Q: What does DFT-r2SCAN give for La3YV4O16 [C222]?
A: The valence-band separation E_v1 − E_v2 is 0.00 eV.

Task: estimate the r²SCAN+rVV10 result for Ag2SnGeSe4 [Pmn2_1].
Answer: valence-band separation E_v1 − E_v2 0.00 eV

Task: estimate the DFT-r2SCAN result for CoGeS [P2_1].
Answer: valence-band separation E_v1 − E_v2 0.15 eV

Task: estimate the DFT-r2SCAN result for Na4ZnTeO6 [C2].
Answer: valence-band separation E_v1 − E_v2 0.00 eV

Task: estimate the DFT-r2SCAN result for Rb4Tc6S13 [C2/c].
Answer: valence-band separation E_v1 − E_v2 0.06 eV

Task: estimate the DFT-r2SCAN result for RbLaCdO3 [P2_1/m].
Answer: valence-band separation E_v1 − E_v2 0.00 eV

Task: estimate the r²SCAN+rVV10 result for Pb2HfS4 [Pbam].
Answer: valence-band separation E_v1 − E_v2 0.39 eV

Q: What does DFT-r2SCAN give for Li8Sb2Se [Immm]?
A: The valence-band separation E_v1 − E_v2 is 0.16 eV.

Q: What does DFT-r2SCAN give for α-HfF4?
A: The valence-band separation E_v1 − E_v2 is 0.00 eV.

Q: What does DFT-r2SCAN give for Sr2Pt3O8 [R-3m]?
A: The valence-band separation E_v1 − E_v2 is 0.94 eV.

Q: What does r²SCAN+rVV10 give for K2HgSnSe4 [I-42m]?
A: The valence-band separation E_v1 − E_v2 is 0.00 eV.

Task: estimate the r²SCAN+rVV10 result for KTaI3Cl3 [R3m].
Answer: valence-band separation E_v1 − E_v2 0.00 eV